Simulation summary

## one Ga atom replacing one Al atom 5.8 Å under the Al-terminated (100) face of RuAl
rev-vdW-DF2 results
remark: this method missed its lab check on pure metals
substitutional incorporation energy (Ga source: gaseous GaH3 minus 3/2 H2, Al sink: crystalline Al): -0.76 eV